First-principles data

Within PBE0-D3(BJ)//ωB97X-D3(BJ), the gas-phase dissociative ionization e⁻ + Co(MeCp)2 → Co(MeCp) + MeCp⁺ + 2 e⁻ (remark: not checked against measurements; a ground state's spin is unsure) is found to have a thermochemical threshold at 0 K of 11.49 eV. Within PBE0-D3(BJ)//ωB97X-D3(BJ), gaseous InCl2I (name: dichloroiodoindium) (remark: not checked against measurements; probably a little low, as the bonds to iodine come out too short) is found to have a vertical electron affinity (VEA) of 1.23 eV and an anion VDE of 3.29 eV. Interstitial Si in CoSi2 (Fm-3m) (in an open site, not as a dumbbell, lowest such form found) was studied in r2SCAN, where its relaxation volume in a 96-site supercell equals 7.1 Å³ and its QTAIM charge of the Si interstitial atom equals 0.46 e. Within transition-state theory on r2SCAN+rVV10, the reaction O-H* + HfCp(NMe2)3 → O-Hf(C5H5)(NMe2)2* + HNMe2 (HfCp(NMe2)3 = (cyclopentadienyl)tris(dimethylamido)hafnium) at a full inhibitor layer of butylphosphonic acid (bound by BuPO3H2 + OH* → PC4H10O3* + H2O; 3.4 per nm²) on a-SiO2 with a surface OH coverage of 4.1 per nm² (10 Pa gas pressure, 1.45 nm² cell) (remark: not checked against measurements; from a constrained structure, not a true saddle; one patch of a glass that a learned potential made; the separated products may be too high; the slab has a lower form; the true top may be higher; with estimated vibrations) is found to have a log10 of net reaction events per site per second at 150 °C, disregarding competing reactions of -25.9, a log10 of net reaction events per site per second at 250 °C, disregarding competing reactions of -21.9 and a log10 of net reaction events per site per second at 350 °C, disregarding competing reactions of -19.2.